Within PBEsol on HSE06 geometries, a pair made of oxygen at an interstitial site and a magnesium dopant on a silicon site in 4H-SiC (4H polytype, charge +1, spin 1/2, on the quasi-cubic site of Si, about C1 symmetry, nucleus: Mg with 1 O at 1.99 Å and 4 C at 2.02 to 2.46 Å, part of the defect, 2.1 Å from the atom with the most spin) (remark: the isotropic part lacks core polarization) is found to have an isotropic HFCC of magnesium-25 of 2.90 MHz and a ²⁵Mg axial hyperfine parameter b (A∥ = a + 2b) of -3.19 MHz.
Within rev-vdW-DF2, the reaction Al(iPr-amd)(CH3)* → Al(CH3)* + iPr-amd* on Al/Cu-terminated θ-CuAl2(101) (iPr-amd: N,N'-diisopropylacetamidinate) (remark: this method missed its lab check; the surface itself rearranges) is found to have a forward activation barrier from the adsorbed reactant of 1.28 eV.
Within RPBE//rev-vdW-DF2, Zr(N(CH3)2)2Cp adsorbed on Al-terminated D023-ZrAl3(110) (remark: the same calculation in rev-vdW-DF2 missed its lab check) is found to have an E_form using solid Zr and CH4, NH3 and H2 gases as references of 8.62 eV.
Within r2SCAN+rVV10, HCOOH adsorbed on Si(111)-(1×1)-Cl with monolayer Cl termination of the top Si atoms (not dissociated, surface concentration 0.87E14 cm-2) is found to have a Bader charge on the adsorbate (net, positive for electron loss) of -0.01 e and an E_vac(after adsorption) − E_vac(before adsorption) of 0.01 eV.
Within HSE06, platinum at an interstitial site in HfSiO4 (I4_1/amd) (remark: a lower state may be missing; spin-orbit coupling matters here, and is left out; less sure for a partly filled d or f shell; the host's gap may be too narrow; this method missed its lab check) is found to have a (2-/0) transition level above the valence band of 5.19 eV, a (2-/0) transition level below the conduction band of 2.06 eV, a (4-/2-) transition level above the valence band of 6.57 eV and a (4-/2-) transition level below the conduction band of 0.67 eV.
A pair made of a silicon dopant on a gallium site and an oxygen dopant on an arsenic site in cubic GaAs (charge +1, spin 1/2, about C1 symmetry, nucleus: Si with 1 O at 1.62 Å and 3 As at 2.38 to 2.48 Å, part of the defect, 3.96 Å from the atom with the most spin) was studied in DD-PBE0 on HSE06 geometries (remark: this charge is never the stable one; rough, as it's sensitive to the k-mesh; the isotropic part lacks core polarization), where its Si-29 contact hyperfine constant equals -0.47 MHz and its anisotropic HF interaction constant b for ²⁹Si (defined by A∥ = a + 2b) equals -1.87 MHz.
the reaction CH3CHCHC* → CH3CCHC* + H* on Al-terminated Ni2Al3(10-11) was studied in harmonic transition-state theory on RPBE//rev-vdW-DF2, where its log10 of the forward rate coefficient in s⁻¹ at 200 °C equals 1.7, its log10 of the forward rate coefficient in s⁻¹ at 300 °C equals 3.6, its log10 of the forward rate coefficient in s⁻¹ at 400 °C equals 4.9 and its log10 of the reverse rate coefficient in s⁻¹ per surface site at 300 °C, for unit coverages of the reacting species equals 3.4.
Within transition-state theory with Eckart tunneling on ωB97M-V//ωB97X-D3(BJ), the gas-phase addition MoO2(C5H7O2)2 + HCHO → Mo(HCOO)(C5H7O2)2(OH) (acac: acetylacetonate) (remark: not checked against measurements; needs a change of spin, so may be far slower; may be far slower at low pressure; a path in another spin may be far faster) is found to have a log10 reaction probability per collision (100 °C, triplet channel, high-pressure limit) of -36.1, a log10 reaction probability per collision (200 °C, triplet channel, high-pressure limit) of -29.5, a log10 reaction probability per collision (300 °C, triplet channel, high-pressure limit) of -25.1 and a log10 reaction probability per collision (400 °C, triplet channel, high-pressure limit) of -22.0.
Within r2SCAN, a Zn atom (bonded to 4 O at 1.93 to 2.02 Å) (the higher in coupling of 2 such) in non-crystalline In–Ga–Zn oxide with [In]:[Ga]:[Zn] = 3:2:1 (quenched, defect-free, sample ID 7) (remark: such values missed their lab check; a learned potential made the glass) is found to have a zinc-67 quadrupolar coupling C_Q of 25.1 MHz and an asymmetry ηQ of the quadrupole coupling tensor of 0.54.
Within DD-r2SCAN, a pair made of a carbon dopant on a nitrogen site and a carbon dopant on a nitrogen site in wurtzite AlN (lowest-energy configuration for each charge state) (remark: the spin is unsure; not checked against measurements) is found to have a (0/2+) transition level above the valence band of 1.82 eV, a d(ET − EV)/dp, +2/0 level of -19 meV/GPa and a pressure coefficient of EC − ε(+2/0) of 63 meV/GPa.
Within PBE0-D3(BJ)//ωB97X-D3(BJ), gaseous CrO2(NEtMe)2 (name: bis(ethylmethylamido)dioxochromium) (remark: not checked against measurements; the double hybrid and the other functionals disagree) is found to have a vertical IP of 7.58 eV, an adiabatic ionisation potential (AIP) of 7.26 eV, a vertical electron affinity of 1.11 eV, an adiabatic electron affinity (AEA) of 2.00 eV and an anion VDE of 2.51 eV.
Within PBEsol on r2SCAN+rVV10 geometries, a free-standing (101) film of 6 cation layers cut from tetragonal (P42/nmc) HfO2 (indexed on a 3.6 × 3.6 × 5.2 Å cell, with 2 H2O taken up on each face, doped with 2 Al for Hf and 1 O vacancy per 45 Å² cell, dopants in the second cation layer at the face with the lower vacuum level before doping) (remark: the same calculation in r2SCAN+rVV10 missed its lab check; includes the doped film's leaving its phase) is found to have a dopant site energy relative to the mid-film position (negative = more stable) of -0.062 eV per Al.
Si3H8 adsorbed on Si-terminated NbSi2(10-12) precovered with 6.5 Br per nm² (periodic surface cell of 1.53 square nanometres) was studied in rev-vdW-DF2 (remark: this method missed its lab check on clean surfaces; the surface itself rearranges; an adsorbed state may be short-lived; it may split as it lands; it binds differently on the clean surface), where its change in E_ads with respect to the pristine surface (positive = less strongly bound) equals 1.10 eV.
Within r2SCAN+rVV10, the reaction W-O + NH3 → W-NH2 + H-O of one molecule with one W-O bond in a-WO3 (transition state for attack on a representative 1.93 Å W–O bond, attacked W coordinated by 6 O, leaving O by 2 W at 109° to that bond) (remark: a learned potential made the glass; its cells are open ones, with large voids; the attacked bond doesn't fully break) is found to have a Bader effective charge of the W being attacked of 3.02 e, a leaving O Bader charge of -1.17 e, a QTAIM charge of the molecule's N atom of -1.23 e and a q_Bader(transferred H) of 0.65 e.
Within rev-vdW-DF2, HCOOH adsorbed on Rh(111) precovered with 3.0 PF3 per nm² (1.01 nm² cell) (remark: this method missed its lab check on clean surfaces) is found to have an adsorption energy E_ads (negative = bound) of -0.81 eV.
Chlorine at an interstitial site in Cu2Al3 (P-3m1) (after kicking one copper atom out of its site) was studied in r2SCAN (remark: not checked against measurements; a lower pair with a displaced host atom isn't counted), where its formation energy above that of the most favorable Cl site, at the Cu-rich extreme where the formation energy of a native defect falls to zero equals 0.03 eV, its formation energy above that of the most favorable Cl site, at the Al-rich extreme where the formation energy of a native defect falls to zero equals 0.34 eV and its E_f − E_f,min for Cl sites at mid-range chemical potentials equals 0.10 eV.
a ferroelectric Pca2_1 Hf0.5Zr0.5O2(001) film sandwiched between N-terminated TiN(111) electrodes under short-circuit conditions (8 cation planes thick, ordered alloy, rock-salt TiN strained to fit the film, abrupt single-domain model, polarization counted from cubic fluorite, with 1 O added for each outermost cation at its top interface, at the bottom electrode) was studied in TASK on r2SCAN+rVV10 geometries (remark: the same calculation in r2SCAN+rVV10 missed its lab check; an electrode reconstructed; sensitive to spin; includes any change in the interface's bonding), where its change in electron Schottky barrier height on polarization reversal (P away from minus toward the electrode) equals -2.42 eV.
One impact of a neutral 25 eV Ar atom on α-cristobalite SiO2(101) with 4.9 OCH3 per nm² (incident along the normal, on a line that passes 2.00 Å from H 1.9 Å above the top and 1.51 Å from H 0.6 Å above the top, slab at 0 K) was studied in r2SCAN molecular dynamics (remark: one trajectory, not a mean), where its maximum depth d_max of Ar below the topmost host atom (negative above it) equals 4.81 Å, its distance of closest approach between the projectile and any C atom equals 2.51 Å, its distance of closest approach between the projectile and any H atom equals 1.79 Å, its distance of closest approach between the projectile and any O atom equals 1.96 Å and its distance of closest approach between the projectile and any Si atom equals 1.92 Å.
An O atom (bonded to 1 In and 3 Zn; 3.16 Å from the defect) at interstitial H (charge +1; as a hydroxyl; nearest metals Ga at 2.3 Å, Zn at 2.4 Å, Zn at 2.5 Å, Zn at 2.5 Å and Ga at 2.9 Å) in low-density non-crystalline InGaZnO4 (mass density 5.53 g/cm³) was studied in HSE06 on r2SCAN geometries (remark: such values missed their lab check; a learned potential made the glass), where its ¹⁷O quadrupole coupling C_Q (eQV_zz/h) equals 3.42 MHz.
Within HSE06 on r2SCAN geometries, an O atom (bonded to 1 In and 2 Ga; 2.82 Å from the defect) at interstitial H (charge -1; as H on metal; nearest metals Ga at 1.6 Å, In at 2.5 Å, Ga at 2.7 Å, Ga at 2.8 Å and In at 3.5 Å) in amorphous oxide of In and Ga in the atomic ratio 1:2 (remark: such values missed their lab check; a learned potential made the glass; usually not the lowest form at this charge; includes a lasting rearrangement of the glass) is found to have a ¹⁷O quadrupole coupling C_Q (eQV_zz/h) of 5.31 MHz.
Within rev-vdW-DF2 with HSE06 band edges, palladium at an interstitial site in InAlP2 (P-4m2) (chemical potentials referenced to the elemental phases) (remark: a lower state may be missing; not checked against measurements) is found to have a formation energy with the Fermi level at midgap of 0.69 eV and an energetically most favorable charge state, Fermi level halfway between VBM and CBM of 0.00 e.
Within RPBE, Sn_2 adsorbed on the (2×1) O/W(110) surface with 0.50 ML O in triply coordinated sites (lowest-lying isomer found, unreacted with the support) (remark: the same calculation in r2SCAN+rVV10 missed its lab check) is found to have a −E_form per atom of the adsorbed cluster, relative to isolated adatoms (positive = stable) of 0.00 eV, an E_detach (one atom to an isolated adatom) of -0.01 eV and a per-atom atomization energy of the supported cluster, to free atoms and the bare surface of 2.82 eV.
the elementary step SiF2N(CH3)2* → N(CH3)2* + SiF2* over Si/Ti-terminated C54-TiSi2(131) with lattice axes ordered a < b < c was studied in rev-vdW-DF2 (remark: this method missed its lab check), where its forward activation barrier from the adsorbed reactant equals 0.51 eV.
Within harmonic transition-state theory on optB88-vdW//rev-vdW-DF2, TiO(CH3CH(CH3)O)* → TiO* + CH3CH(CH3)O* on N/Ti-terminated TiN(100) (remark: the same calculation in rev-vdW-DF2 missed its lab check on barriers) is found to have a log10 of the forward rate coefficient in s⁻¹ at 200 °C of -6.8, a log10 of the forward rate coefficient in s⁻¹ at 300 °C of -3.4, a log10 of the forward rate coefficient in s⁻¹ at 400 °C of -1.0 and a log10 of the reverse rate coefficient in s⁻¹ per surface site at 300 °C, for unit coverages of the reacting species of 8.8.